Q: What does HISS+SOC give for NbPt2 intermetallic [No. 139]?
A: The density of states within about 0.2 eV of the Fermi level is 0.340 states/eV per atom and the mean Fermi velocity is 5.881 10⁵ m/s.

Q: What does r2SCAN give for Mg4IrNiIn2 intermetallic [No. 187]?
A: The lattice constant a is 4.560 Å, the lattice constant c is 8.394 Å, the density is 6.347 g/cm³ and the mean distance to the nearest neighbour is 2.689 Å.

Q: What does r2SCAN give for Sr2ZnSi [Amm2] (remark: doubtful)?
A: The electron-phonon coupling constant λ is 0.393 and the electrons' mean free path at 300 K is 3.556 nm.

Q: What does MS0 give for calcium lanthanum oxide (CaLa2O4) [No. 227]?
A: The mean electron effective mass is 0.90 m_e.

Task: estimate the PBEsol result for TiIr2 [Cmmm].
Answer: longitudinal speed of sound in a polycrystal 5.418 km/s, transverse speed of sound in a polycrystal 2.978 km/s and elastic Debye temperature 407.2 K

Experimentally, unstrained TiGe2 (Fddd) has a band gap of 0 eV (metallic, no gap).
Task: estimate the r2SCAN result for titanium germanide (TiGe2) [No. 139] (on the lattice of WGe2).
Answer: calculated band gap 0.00 eV

Q: What does r2SCAN give for RbAg3Te2 [P-3m1] (+1.6% biaxial strain in the (0001) plane)?
A: The lowest optical phonon at the zone centre (negative if imaginary) is 38.10 cm⁻¹, the mean electronic relative permittivity is 5.054, the long-wavelength refractive index (mean over directions) is 2.248 and the birefringence (extraordinary less ordinary index) is -0.136.

Q: What does AM05 give for TiAl intermetallic [No. 227]?
A: The density of states within about 0.2 eV of the Fermi level is 1.165 states/eV per atom, the mean Fermi velocity is 2.742 10⁵ m/s, the spin polarisation near the Fermi level is -11.71 % and the largest spin moment on one atom is 0.927 μB.